Q: What does revTPSS give for a Ge_Si center in rhombohedral AlTaCSi in R3m, rhombohedral (1 in 7) (remark: doubtful: it includes the strain energy of another functional's geometry)?
A: The substitution energy is 0.0 eV.